DFT results

Fe4PtNi5 (space group P2/m, no. 10), -4.5% (100) biaxial strain by GGA-PBEsol → maximum first-shell bond length around nickel 2.718 Å, strain perpendicular to the (100) plane 3.855 %
Ga5NSb4 (space group P4/mmm, no. 123) by r²SCAN → crystallographic density Dx 6.258 g/cm^3, average nearest-neighbor distance 2.532 Å, a 3.974 Å, lattice constant c 14.28 Å, avg. NN distance at the N site (10 neighbors) 2.885 Å
H2CdO2 (space group P3m1) by PBE+D3(BJ) → ΔE relative to P-3m1 184.1 meV atom⁻¹
AlGa3N4 (space group P3m1, no. 156), under uniaxial strain of -2.25% in the [11-20] direction by GFN1-xTB (tight binding) → lowest optical-branch frequency at the BZ center (negative for an imaginary mode) 72.10 cm-1
Nb4Zr2C3 (space group C2/m, no. 12) by r²SCAN → cell volume per atom 15 Å³/atom
TiNb3 (space group P2/m, no. 10), at the lattice parameters of HfNb3 by GGA-PBEsol (remark: doubtful) → average electron speed at the Fermi level 2.987 10⁵ m/s
In3GaTeSe3 (space group P3m1), -2.4% biaxial strain in the (0001) plane by HSE → calculated Eg^dir 0.813 eV
NiPdRh4S8 (space group F-43m), +2.4% biaxial strain in the (001) plane by GGA-PBE → crystallographic density Dx 5.710 g/cm^3, average nearest-neighbor distance 2.324 Å, shortest center-to-vertex distance in the Rh coordination polyhedron 2.372 Å, maximum first-shell bond length around rhodium 2.418 Å, strain perpendicular to the (001) plane -3.151 %
Si7Ge (space group P-43m, no. 215), (001) in-plane biaxial strain of +2.4%, no out-of-plane cell relaxation by PET-MAD-S 1.6 (machine-learned potential) → strain-induced change in total energy 13.78 meV atom⁻¹, average in-plane stress (tensile positive) 4.270 GPa
Al4TeSeS2 (space group P3m1), P3m1 order with 12% unlike pairs by PBE+D3 (remark: doubtful: it includes the strain energy of another functional's geometry) → ΔE relative to the P3m1 ordered structure (25% unlike pairs) 0.402 meV atom⁻¹
HfTi2SnO8 (space group Imm2, no. 44) by MS2 → harmonic average of the effective mass of holes over crystal directions 2.019 m0
PdCuAuIn (space group F-43m, no. 216), at p = 5 GPa by LDA → electronic density of states near the Fermi level (within about 0.2 eV) 0.313 states/eV per atom, average electron speed at the Fermi level 11.53 10⁵ m/s
Ga6AlN7 (space group C2/m) by GGA-PBE (remark: doubtful) → total (electronic + ionic) dielectric constant 58
CdPSe3, sheet, +2% biaxial strain in its plane by r²SCAN (remark: doubtful) → ionization potential (IP) 6.0 eV
Be2RuPt (space group P4/mmm, no. 123), at p = 8 GPa by r²SCAN+rVV10 → electronic density of states near the Fermi level (within about 0.2 eV) 0.548 states/eV per atom, average electron speed at the Fermi level 5.349 10⁵ m/s
NaLiAs2F12 (space group R-3m, no. 166) by GGA-PBE → cell volume per atom 16 Å³/atom
MnFePt2Ni4 (space group Pmmm, no. 47) by PET-OMat-S (machine-learned potential) (remark: without LO-TO splitting) → highest Γ-point phonon frequency 248 cm-1
Cd2HgSeTe2 (space group P3m1), -0.75% biaxial strain in the (0001) plane by PBEsol+D3(BJ) → calculated energy gap 0.0 eV
Zr2SiPb (space group Pmn2_1, no. 31), under uniaxial strain of -3% in the [010] direction by GGA-PBEsol → cell volume per atom 20 Å³/atom
alpha-cristobalite SiO2 (space group P41212) by rVV10 → ΔE relative to P63/mmc -34.83 meV atom⁻¹
IrAl (space group Pnma, no. 62) by r²SCAN → cell volume per atom 15 Å³/atom
Co21B6Sn2 (space group Fm-3m, no. 225) by GGA-PBE → net spin moment 0.7 μB per atom; vs experiment: saturation moment per atom = 0.514 μB (tau (Cr23C6 type), per Co atom, extrapolated to 0 K and infinite field)
Co3Pd (space group C2/m, no. 12) by GGA-PBE → electronic density of states near the Fermi level (within about 0.2 eV) 1.033 states/eV per atom, average electron speed at the Fermi level 2.973 10⁵ m/s, DOS spin polarization near EF -72.41 %, maximum spin magnetic moment on a single atom 1.829 μ_B
beryllium chloride (space group P-3m1, no. 164) by PBE+D3(BJ) → total (electronic + ionic) dielectric constant 36